DFT results

Crystal, Symmetry, Case, Theory, Lowest Γ-point phonon frequency excluding acoustic modes (imaginary reported as negative) [cm^-1]
3R-MoSe2, R3m, +0.5% uniaxial strain along [1-100], PET-MAD-S 1.6+D3(BJ) (machine-learned potential), 158.2